Compound & Symmetry & System & Theory & Result \\
\hline
cubic V6GaIr & Pm-3 & - & MVS & density of states N(E) averaged over approximately EF ± 0.2 eV 0.911 states/eV per atom \\
tetragonal ordered HfGe0.5Si0.5O4 & P-4m2 & +1.5% biaxial strain in the (001) plane, other dimensions held & DFT-PBEsol & calculated smallest direct gap 2.993 eV \\